First-principles data

When a Co2 Mg1 Zr3(110) slab [P4/mmm] (8.6 Å thick film) is calculated with PBEsol, the electron work function is 3.74 eV. We ran HSE06 on the (100) surface of BaMn2Bi2 [I4/mmm] (4.5 Å film) (remark: not the ground state; doubtful) and found that its electron work function is 3.61 eV. When a Fe1 Si2 Ti2(100) slab [P4/mbm] (12.0 Å thick film) is calculated with rev-vdW-DF2 (remark: doubtful), the electron work function is 4.31 eV. When the (0001) surface of Au5In2Sb2 [P-3m1] (13.6 Å film) is calculated with PBEsol, the electron work function is 4.90 eV. When the (001) surface of YbAu3 [Pmmn] (10.4 Å film) is calculated with HSE06, the electron work function is 3.24 eV. When the (001) surface of Ta9Nb2 [C2/m] (10.9 Å film) is calculated with PBEsol, the electron work function is 3.82 eV. We ran v2-sregTM on a (100) thin film of Nb1 Zr2 (thickness ≈ 8 Å, Ta substituted for the outermost Nb) and found that its electron work function is 3.43 eV. We ran PBEsol on a (010) thin film of Al1 In2 Ir2 Ni1 Ti3 (slab thickness of about 13 Å, indexed in the ordered cell, In atoms nearest the surface replaced with Mg) and found that its electron work function is 4.20 eV. We ran HSE06 on an Au1 In3(001) slab [Pmmn] (18.1 Å thick film) (remark: doubtful) and found that its electron work function is 3.90 eV. We ran r²SCAN on a Cr1 Ru1 Ta6(100) slab [I4/mmm] (11.2 Å thick film) and found that its electron work function is 4.65 eV. We ran BEEF-vdW on the (10-10) surface of La2Sc [R32] (7.1 Å film) and found that its electron work function is 2.97 eV. We ran r²SCAN on an In4 Pd1(001) slab [P4/nbm] (11.6 Å thick film) and found that its electron work function is 3.75 eV. We ran LDA on a Mg2 Rh1 Sr1(001) slab [Cmcm] (8.0 Å thick film) and found that its electron work function is 3.58 eV. When an Ag2 Au8 Sc1(100) slab [C2/m] (7.1 Å thick film) is calculated with r²SCAN, the electron work function is 4.30 eV. We ran BEEF-vdW on a (010) thin film of Ir5 Mn1 (thickness ≈ 11 Å, Co substituted for the outermost Ir) and found that its electron work function is 4.46 eV. We ran PBEsol on a Se1 Zr3(110) slab [I-4] (7.8 Å thick film) and found that its electron work function is 3.33 eV. We ran r²SCAN on a (100) thin film of As2 Cu2 Sr1 (slab thickness of about 11 Å, indexed in the ordered cell, Cu atoms nearest the surface replaced with Pd) and found that its electron work function is 4.10 eV. When a Nb3 W1(0001) slab [R-3m] (3.7 Å thick film) is calculated with LDA, the electron work function is 3.53 eV. When a (100) thin film of Ru2 Si2 Zr1 (slab thickness of about 8 Å, indexed in the ordered cell, Ru atoms nearest the surface replaced with Co) is calculated with HSE06, the electron work function is 4.55 eV. When a Hf1 O1 Zr1(11-20) slab [P3m1] (6.5 Å thick film) is calculated with HSE06, the electron work function is 2.83 eV. When a Co2 La6 N1(010) slab [C2/m] (3.8 Å thick film) is calculated with WC, the electron work function is 1.27 eV. When a Ni1 Si2 Zr1(001) slab [Cmcm] (7.6 Å thick film) is calculated with HSE06, the electron work function is 4.29 eV. We ran r²SCAN on an Ag3 Cu1 In3(0001) slab [P6₃/mmc] (11.2 Å thick film) and found that its electron work function is 4.32 eV. We ran PBEsol+SOC on a S1 Sb1 U1(100) slab [P4/nmm] (4.0 Å thick film) and found that its electron work function is 4.18 eV. When a Ge1 La1 Ni1(11-20) slab [P6₃/mmc] (6.2 Å thick film) is calculated with r2SCAN+rVV10, the electron work function is 3.50 eV. When the (110) surface of TiRu5Si4 [P4/mmm] (4.2 Å film) is calculated with PBEsol, the electron work function is 4.75 eV. We ran BEEF-vdW on a Cu1 Hf1 Pt2(001) slab [Pmmn] (9.6 Å thick film) and found that its electron work function is 5.06 eV. We ran r2SCAN+SOC on an Ir1 V5(010) slab [Cmmm] (12.5 Å thick film) and found that its electron work function is 4.78 eV. When the (001) surface of GaAl2PAs2 [Immm] (11.3 Å film) is calculated with PBEsol, the electron work function is 4.63 eV. We ran r²SCAN on the (110) surface of MgMnAu2 [Fm-3m] (4.5 Å film) and found that its electron work function is 4.03 eV. We ran HISS on an Au1 Sb1 Sn2(11-20) slab [R-3m] (6.3 Å thick film) and found that its electron work function is 4.37 eV. We ran HSE06 on an Au3 Sb2(11-20) slab [R-3m] (4.0 Å thick film) and found that its electron work function is 4.56 eV.